{"compound": "cubic rhodium aluminide (RhAl)", "space_group": "Pm-3m, #221", "system": "[001](110) slip, 3% out-of-plane compression, with work against the resulting constant stress counted in the energy", "method": "PBEsol on r2SCAN geometries", "remark": "not checked against measurements", "unstable stacking fault energy (relaxed only along the normal) [mJ/m²]": 1902}
{"compound": "F⁻-induced Si–N bond scission in Si(NHSiH3)2F-NHSiH3 (a cluster representing silicon nitride) in water", "system": "3 extra explicit H2O, [etchant] = 1 M, associative alternative to the lowest pathway found", "method": "ωB97M-V/C-PCM//B3LYP-D4", "remark": "this method missed its lab check; ωB97M-V's Si-N barriers are far below those from measured etch rates", "Gibbs energy barrier at 25 °C (largest rise from the reactants or any minimum reached first) [kJ/mol]": 76.2}
{"compound": "aluminum antimonide (AlSb)", "system": "Ge replacing Sb, charge state -1, free-carrier scattering neglected, defect concentration 1 × 10²⁰ cm⁻³", "method": "PBEsol (partly with r2SCAN force constants) + T-matrix and Boltzmann transport", "remark": "the same calculation in r2SCAN missed its lab check on dopants that give free carriers; the defect's scattering is probably a little low", "mean phonon-defect scattering rate from the force-constant change alone (0.5 THz) [ns⁻¹]": 0.0020, "mean phonon-defect scattering rate from the force-constant change alone (1 THz) [ns⁻¹]": 0.047, "mean phonon-defect scattering rate from the force-constant change alone (1.5 THz) [ns⁻¹]": 1.5, "mean phonon-defect scattering rate from the force-constant change alone (2 THz) [ns⁻¹]": 5.5, "mean phonon-defect scattering rate from the force-constant change alone (3 THz) [ns⁻¹]": 2.1}
{"compound": "gas-phase dissociation VCp2⁺ → VCp⁺ + Cp", "method": "ωB97M-V//ωB97X-D3(BJ)", "remark": "not checked against measurements", "dissociation energy at 0 K [eV]": 3.96}
{"compound": "wurtzite GaN doped with 6.25% B on the cation sites", "system": "zero pressure, single Ga45B3N48 SQS realization, uniform (no nucleation or domain walls) switching through the layered hexagonal structure", "method": "r2SCAN+rVV10", "volume per cation site (at the transition state) [Å³]": 22.10, "c/a ratio (at the transition state)": 1.516, "computed band gap (at the transition state) [eV]": 2.23}
{"compound": "elementary step *TiCl → *Ti + *Cl on the Al-terminated (110) surface of Al3Ti", "method": "rev-vdW-DF2", "Ti-Cl distance in the transition state (breaking bond) [Å]": 3.93, "magnitude of the transition state's imaginary frequency (rigid slab) [cm-1]": 30, "net Bader charge on the adsorbate in the transition state [e]": -0.27, "zero-point correction to the forward barrier [eV]": -0.01}
{"compound": "Si(001)-(2×1) with all other surface sites capped by H", "system": "reaction Si2H5* → SiH* + SiH4(g) (elimination from an adsorbed fragment; the group's SiH3 leaves with one of its own H atoms) at the two atoms of one dimer (Ge-Si2H5 and Ge-H), surface cell area 2.36 nm²", "method": "ωB97M-V//r2SCAN+rVV10 with a CCSD(T) cluster correction", "remark": "not checked against measurements", "activation barrier (from the start of the path) [eV]": 1.98, "reverse barrier (from an intermediate) [eV]": 0.06, "overall barrier (largest rise from any state to a later one, desorption included) [eV]": 2.11}
{"compound": "β-Si3N4(0001) surface terminated with 6.0 NH2 and 6.0 NH per nm²", "system": "band of the Si-N stretch of NH2 bonded to Si (mixed with the motion of the slab's own bonds; one mode per cell) at the reacting site before the step Mo(CO)6 → Mo(CO)5* + CO, 1.5 nm² supercell", "method": "DFT-PBEsol", "remark": "not checked against measurements; rough, from few k-points", "infrared intensity (per cell, summed over both in-plane directions) [km/mol]": 11}
{"compound": "NiF2 (110) surface", "system": "vacancy left by removing a top Ni atom (originally bonded to 5 F) and 2 F, surface unit cell of 1.20 nm²", "method": "r2SCAN+rVV10", "remark": "not checked against measurements", "change in energy once the other metal atoms can change sites [eV]": -1.06}
{"compound": "gas-phase reaction [Zr(NH2)4]2 → 2 Zr(NH2)4", "method": "ωB97M(2)//PBE0-D3(BJ)", "remark": "not checked against measurements", "dissociation enthalpy at 298 K [kJ/mol]": 167.3}
{"compound": "hydroxylated rutile SnO2(110), with 4.7 terminal OH and 4.7 bridging OH per nm²", "system": "Cl atom (in Cl3Hf; bonded to Hf; accepting an H bond from O; one of 3 alike) of the adsorbed product of the step O-H* + HfCl4 → O-HfCl3* + HCl, adsorbed at an areal density of 0.78/nm²", "method": "r2SCAN+rVV10", "remark": "the product may have lower forms", "bond length Cl-Hf [Å]": 2.44, "hydrogen-bond length from H to its acceptor (accepted from O) [Å]": 2.10, "height above the adsorbate-free surface's top heavy atom [Å]": 2.2}
{"compound": "gallium nitride (GaN)", "system": "Mn replacing Ga, net magnetization 3 μB (q = +1), 4 μB (q = 0)", "method": "HISS", "remark": "from an extrapolated curve; such barriers missed their lab check, and real ones can be far lower", "classical capture barrier from the configuration-coordinate curves (electron capture at charge +1) [eV]": 1.97, "classical capture barrier from the configuration-coordinate curves (hole capture at charge 0) [eV]": 0.04}
{"compound": "Zn+Ti co-substituted rocksalt AlN (cation-site fractions: 16.7% Zn, 16.7% Ti)", "system": "fully relaxed, single Al32Zn8Ti8N48 SQS", "method": "DFT-r2SCAN", "remark": "the same calculation in HSE06 missed its lab check", "computed band gap (counting any defect levels) [eV]": 1.05}
{"compound": "gas-phase dissociation GeHEt2 → GeHEt + C2H5", "method": "ωB97M-V//ωB97X-D3(BJ)", "remark": "not checked against measurements", "bond dissociation energy at 0 K [eV]": 1.90}
{"compound": "clean ruthenium (0001) surface", "system": "tricarbonyl(trimethylenemethane)ruthenium adsorbed on a full inhibitor layer of butanethiol (bound by BuSH → C4H9S* + ½ H2; 5.7 per nm²), 1.57 nm² surface unit cell", "method": "r2SCAN+rVV10", "shortest distance from the molecule's C to an inhibitor's H [Å]": 2.79, "height of the precursor's Ru above the undisturbed layer's top heavy atom [Å]": 3.1, "net Bader charge of the adsorbed molecule [e]": -0.01}
{"compound": "SiO2(101) surface in the α-cristobalite phase with a silanol number of 4.9 OH/nm² (single silanols)", "system": "etch step (*O)3SiH + HCl(g) → (*O)2SiHCl + *OH (HCl breaking the Si-O back bond), 1.63 nm² supercell", "method": "RPBE//r2SCAN+rVV10", "remark": "r2SCAN+rVV10 missed its lab check on barriers", "activation barrier (from the adsorbed state) [eV]": 1.51, "transition-state energy (relative to the separated reactants) [eV]": 1.34, "reverse barrier [eV]": 0.17}